Calculated properties

Formula & Symmetry & Case & Method & Work function [eV] \\
\hline
monoclinic TiZrHfTe6 & Cm & two-dimensional crystal, layer count 1 & r2SCAN+D3(BJ) & 4.91 \\
Fe4MoTa & - & (10-10) thin film, ~8 Å thick & PBEsol & 4.44 \\